PBEsol gives Al2BAs3 (No. 119) (biaxial ε_∥ = +0.75%, (001) plane) an energy difference ΔE with respect to the unstrained lattice of 0.957 meV/atom and an average in-plane stress (tensile positive) of 1.039 GPa. PET-OMAD-S+D3(BJ) (machine-learned potential) gives HfZr2S2Se4 (No. 156) ((0001) biaxial strain, ε_∥ = +1.5%, ε_⊥ = 0) an energy difference ΔE with respect to the unstrained lattice of 4.391 meV/atom and an average in-plane stress (tensile positive) of 2.085 GPa. EAM (force field) predicts that D019 WCo3 (biaxial ε_∥ = +1.5%, (10-10) plane) has an energy difference ΔE with respect to the unstrained lattice of -54.83 meV/atom and an average in-plane stress (tensile positive) of -5.408 GPa. SCAN gives C40 chromium disilicide ((0001) biaxial strain, ε_∥ = -1.5%, ε_⊥ = 0) an energy difference ΔE with respect to the unstrained lattice of 8.613 meV/atom and an average in-plane stress (tensile positive) of -8.435 GPa. r²SCAN gives NiAs-type baria (biaxial ε_∥ = +2%, (10-10) plane) an energy difference ΔE with respect to the unstrained lattice of 6.225 meV/atom and an average in-plane stress (tensile positive) of 2.567 GPa. AM05 predicts that AgInGeSe4 (No. 82) (uniaxially strained by +1.5% along [001]) has an energy difference ΔE with respect to the unstrained lattice of 0.518 meV/atom and a σ (uniaxial, tension positive) of 0.436 GPa. PBEsol gives RbGaH4 (No. 216) ((111) biaxial strain, ε_∥ = +1%, ε_⊥ = 0) an energy difference ΔE with respect to the unstrained lattice of 0.247 meV/atom and an average in-plane stress (tensile positive) of 0.227 GPa. r2SCAN+SOC predicts that ordered Sn0.5Ge2.5N4 (No. 216) (biaxial ε_∥ = +0.8%, (001) plane) has an energy difference ΔE with respect to the unstrained lattice of 1.434 meV/atom and an average in-plane stress (tensile positive) of 2.713 GPa. PET-OMat-S (machine-learned potential) predicts that Lu2Ti2O7 (lutetium dititanate) (No. 12) (uniaxially strained by -1.5% along [001]) has an energy difference ΔE with respect to the unstrained lattice of 1.272 meV/atom and a σ (uniaxial, tension positive) of -1.862 GPa. HISS+SOC predicts that Mo4W5 (No. 164) ([1-100]–[0001] shear strain: +4.5%) (remark: doubtful) has an energy difference ΔE with respect to the unstrained lattice of 18.16 meV/atom. PET-OMAD-S (machine-learned potential) gives calcium titanate-type magnesium aluminium oxide (uniaxially strained by +1.5% along [100]) an energy difference ΔE with respect to the unstrained lattice of 2.622 meV/atom and a σ (uniaxial, tension positive) of 6.441 GPa. r²SCAN predicts that GaNbO4 (gallium orthoniobate) (No. 12) (biaxial ε_∥ = +4.5%, (010) plane) has an energy difference ΔE with respect to the unstrained lattice of 40.39 meV/atom and an average in-plane stress (tensile positive) of 9.951 GPa. PET-OMat-S (machine-learned potential) gives Ga2AlBN4 (P-42m) (+2.25% shear strain between [100] and [001]) an energy difference ΔE with respect to the unstrained lattice of 2.718 meV/atom and a shear stress of 4.007 GPa. GFN1-xTB (tight binding) predicts that Sn4Si3C (P3m1) (+1.5% biaxial strain in the (0001) plane) has an energy difference ΔE with respect to the unstrained lattice of 2.508 meV/atom and an average in-plane stress (tensile positive) of 1.250 GPa. PET-MAD-S 1.6 (machine-learned potential) gives Pb2CdSn2S5 (R-3m) (+0.75% biaxial strain in the (0001) plane) an energy difference ΔE with respect to the unstrained lattice of 0.694 meV/atom and an average in-plane stress (tensile positive) of 0.598 GPa. PBEsol gives Pb2Sn2Se2STe (No. 8) (biaxial ε_∥ = +3%, (001) plane) an energy difference ΔE with respect to the unstrained lattice of 12.66 meV/atom and an average in-plane stress (tensile positive) of 2.209 GPa. PET-MAD-S 1.6 (machine-learned potential) predicts that wurtzite GaN (P63mc) (+2% biaxial strain in the (11-20) plane) has an energy difference ΔE with respect to the unstrained lattice of 10.95 meV/atom and an average in-plane stress (tensile positive) of 7.562 GPa. PBEsol gives In3GaP3As (No. 6) ((001) biaxial strain, ε_∥ = -2.25%, ε_⊥ = 0) an energy difference ΔE with respect to the unstrained lattice of 13.04 meV/atom and an average in-plane stress (tensile positive) of -3.951 GPa. HSE06 predicts that Heusler-type trimanganese silicide (-3.6% [001] uniaxial strain, lateral dimensions fixed) (remark: doubtful) has an energy difference ΔE with respect to the unstrained lattice of 14.08 meV/atom and a σ (uniaxial, tension positive) of -9.894 GPa. r2SCAN+D3(BJ)-ATM gives zinc-blende ZnSe (No. 216) (+3% [001] uniaxial strain, lateral dimensions fixed) an energy difference ΔE with respect to the unstrained lattice of 5.682 meV/atom and a σ (uniaxial, tension positive) of 2.671 GPa. PBEsol+U predicts that BaSrCu2S2F2 (No. 99) ([110]–[001] shear strain: +3.6%) has an energy difference ΔE with respect to the unstrained lattice of 3.157 meV/atom and a shear stress of 1.595 GPa. r2SCAN+D3(BJ) gives InGaSeTe (No. 156) (biaxial ε_∥ = -1.5%, (0001) plane) an energy difference ΔE with respect to the unstrained lattice of 3.798 meV/atom and an average in-plane stress (tensile positive) of -1.387 GPa. SevenNet-0 (machine-learned potential) predicts that Ga3AlAsSb3 (No. 25) (biaxial ε_∥ = +1.2%, (100) plane) has an energy difference ΔE with respect to the unstrained lattice of 1.960 meV/atom and an average in-plane stress (tensile positive) of 0.918 GPa. PET-OMAD-S (machine-learned potential) gives VTiSiC3 (No. 156) ([11-20]–[1-100] shear strain: +1.2%) an energy difference ΔE with respect to the unstrained lattice of 0.481 meV/atom and a shear stress of 1.133 GPa.